Calculated properties

aqueous [Ru(CH2N4)(OH)(H2O)4]²⁺, octahedral, doublet, ligand bound by 1 ring N, protonated at ring N; ligand, in any protonation state: tetrazolate by ωB97M-V/SMD//B3LYP-D4 with 12 explicit outer waters → total IAO charge of the explicit outer hydration shell 0.54 e
aqueous-phase [NbO(O2)(OH)(H2O)3], pentagonal bipyramidal, singlet, ligand bound by 2 O; ligand, in any protonation state: peroxide by ωB97M-V/SMD//B3LYP-D4 with 12 explicit outer waters → total IAO charge of the explicit outer hydration shell 0.12 e
[GeCl(H2O)2]⁺(aq), trigonal pyramidal, S = 0 by ωB97M-V/SMD//B3LYP-D4 with 12 explicit outer waters → total IAO charge of the explicit outer hydration shell 0.45 e
Au(C2H5NO2)(OH)(H2O)2²⁺ (aq), square planar, singlet, ligand bound by 1 amine N, protonated at carboxyl O; ligand, in any protonation state: glycinate by ωB97M-V/SMD//B3LYP-D4 with 12 explicit outer waters (remark: a structure keeps a stray imaginary mode) → total IAO charge of the explicit outer hydration shell 0.55 e
aqueous [Zn(C2H4NO2)2(H2O)2], octahedral, singlet, ligand bound by 2 amine N and 2 carboxyl O; ligand, in any protonation state: glycinate by ωB97M-V/SMD//B3LYP-D4 with 12 explicit outer waters → total IAO charge of the explicit outer hydration shell -0.13 e
aqueous [NbO(C2H3O2)(OH)3(H2O)]⁻, octahedral, singlet, ligand bound by 1 carboxyl O; ligand, in any protonation state: acetate by ωB97M-V/SMD//B3LYP-D4 with 12 explicit outer waters → total IAO charge of the explicit outer hydration shell -0.26 e
[Cu(C3H6NO2)(H2O)3]⁺(aq), square pyramidal, doublet, ligand bound by 1 amine N and 1 carboxyl O; ligand, in any protonation state: L-alaninate by ωB97M-V/SMD//B3LYP-D4 with 12 explicit outer waters → total IAO charge of the explicit outer hydration shell 0.32 e
aqueous-phase [SnCl3(OH)(H2O)2], octahedral, spin multiplicity 1 by ωB97M-V/SMD//B3LYP-D4 with 12 explicit outer waters → total IAO charge of the explicit outer hydration shell 0.28 e
aqueous-phase [Ti(C4H5NO4)(OH)2(H2O)], octahedral, singlet, ligand bound by 1 amine N and 2 carboxyl O; ligand, in any protonation state: iminodiacetate by ωB97M-V/SMD//B3LYP-D4 with 12 explicit outer waters → total IAO charge of the explicit outer hydration shell 0.10 e
aqueous-phase [WF5(H2O)], six-coordinate octahedral, total spin 1/2 by ωB97M-V/SMD//B3LYP-D4 with 12 explicit outer waters (remark: a species often fell apart among outer waters) → total IAO charge of the explicit outer hydration shell 0.28 e
Ru(C2H3N3)(OH)(H2O)4²⁺ (aq), octahedral, doublet, ligand bound by 1 ring N, protonated at ring N; ligand, in any protonation state: 1,2,3-triazole by ωB97M-V/SMD//B3LYP-D4 with 12 explicit outer waters → total IAO charge of the explicit outer hydration shell 0.55 e
aqueous-phase [Ni(C4H5NO4)(H2O)3], octahedral, triplet, ligand bound by 1 amine N and 2 carboxyl O; ligand, in any protonation state: iminodiacetate by ωB97M-V/SMD//B3LYP-D4 with 12 explicit outer waters → total IAO charge of the explicit outer hydration shell -0.07 e
ScF5(H2O)²⁻ (aq), octahedral, spin multiplicity 1 by ωB97M-V/SMD//B3LYP-D4 with 12 explicit outer waters → total IAO charge of the explicit outer hydration shell -0.37 e
aqueous-phase [WOF(OH)2(H2O)2], six-coordinate octahedral, total spin 1/2 by ωB97M-V/SMD//B3LYP-D4 with 12 explicit outer waters → total IAO charge of the explicit outer hydration shell 0.20 e
[TiCl(OH)4(H2O)]⁻(aq), octahedral, spin multiplicity 1 by ωB97M-V/SMD//B3LYP-D4 with 12 explicit outer waters → total IAO charge of the explicit outer hydration shell -0.23 e
aqueous-phase [Ge(C2H4NO2)2(OH)2], octahedral, singlet, ligand bound by 2 amine N and 2 carboxyl O; ligand, in any protonation state: glycinate by ωB97M-V/SMD//B3LYP-D4 with 12 explicit outer waters → total IAO charge of the explicit outer hydration shell -0.10 e
aqueous-phase [Ta(SO3)(OH)3(H2O)], octahedral, singlet, ligand bound by 2 O; ligand, in any protonation state: sulfite by ωB97M-V/SMD//B3LYP-D4 with 12 explicit outer waters → total IAO charge of the explicit outer hydration shell 0.26 e
[Ba(HO2)(H2O)8]⁺(aq), capped square antiprismatic, singlet, ligand bound by 1 O, protonated at O; ligand, in any protonation state: peroxide by ωB97M-V/SMD//B3LYP-D4 with 12 explicit outer waters → total IAO charge of the explicit outer hydration shell 0.19 e
aqueous [Sr(OH)2(H2O)5], pentagonal bipyramidal, singlet by ωB97M-V/SMD//B3LYP-D4 with 12 explicit outer waters → total IAO charge of the explicit outer hydration shell -0.09 e
aqueous [VOF2(H2O)3]⁺, octahedral, singlet by ωB97M-V/SMD//B3LYP-D4 with 12 explicit outer waters → total IAO charge of the explicit outer hydration shell 0.57 e
aqueous-phase [In(HO2)3(H2O)3], octahedral, singlet, ligand bound by 3 O, protonated at O ×3; ligand, in any protonation state: peroxide by ωB97M-V/SMD//B3LYP-D4 with 12 explicit outer waters → total IAO charge of the explicit outer hydration shell 0.02 e
[Fe(NO3)(H2O)5]⁺(aq), octahedral, quintet, ligand bound by 1 O; ligand, in any protonation state: nitrate by ωB97M-V/SMD//B3LYP-D4 with 12 explicit outer waters → total IAO charge of the explicit outer hydration shell 0.36 e
Fe(C3H7NO2)(OH)(H2O)4²⁺ (aq), octahedral, sextet, ligand bound by 1 carboxyl O, protonated at amine N; ligand, in any protonation state: L-alaninate by ωB97M-V/SMD//B3LYP-D4 with 12 explicit outer waters → total IAO charge of the explicit outer hydration shell 0.57 e
GaF(H2O)5²⁺ (aq), octahedral, spin multiplicity 1 by ωB97M-V/SMD//B3LYP-D4 with 12 explicit outer waters → total IAO charge of the explicit outer hydration shell 0.77 e
[CrCl(OH)(H2O)4]⁺(aq), six-coordinate octahedral, total spin 3/2 by ωB97M-V/SMD//B3LYP-D4 with 12 explicit outer waters → total IAO charge of the explicit outer hydration shell 0.36 e
Ru(CH3S)(H2O)5²⁺ (aq), octahedral, doublet, ligand bound by 1 thiol S; ligand, in any protonation state: methanethiolate by ωB97M-V/SMD//B3LYP-D4 with 12 explicit outer waters → total IAO charge of the explicit outer hydration shell 0.64 e
Al(C6H5O)(H2O)5²⁺ (aq), octahedral, singlet, ligand bound by 1 phenolic O; ligand, in any protonation state: phenolate by ωB97M-V/SMD//B3LYP-D4 with 12 explicit outer waters → total IAO charge of the explicit outer hydration shell 0.67 e
aqueous-phase [TeO(OH)2(H2O)2], square pyramidal, singlet by ωB97M-V/SMD//B3LYP-D4 with 12 explicit outer waters → total IAO charge of the explicit outer hydration shell -0.01 e
Fe(HS)(H2O)5²⁺ (aq), octahedral, sextet; ligand, in any protonation state: sulfide by ωB97M-V/SMD//B3LYP-D4 with 12 explicit outer waters → total IAO charge of the explicit outer hydration shell 0.77 e
MoO3(C2H3O2)(OH)²⁻ (aq), trigonal bipyramidal, singlet, ligand bound by 1 carboxyl O; ligand, in any protonation state: acetate by ωB97M-V/SMD//B3LYP-D4 with 12 explicit outer waters (remark: a species often fell apart among outer waters) → total IAO charge of the explicit outer hydration shell -0.52 e
Zn(NH3)2(H2O)4²⁺ (aq), octahedral, spin multiplicity 1 by ωB97M-V/SMD//B3LYP-D4 with 12 explicit outer waters → total IAO charge of the explicit outer hydration shell 0.36 e
VF5(H2O)²⁻ (aq), octahedral structure, 2S + 1 = 3 by ωB97M-V/SMD//B3LYP-D4 with 12 explicit outer waters → total IAO charge of the explicit outer hydration shell -0.42 e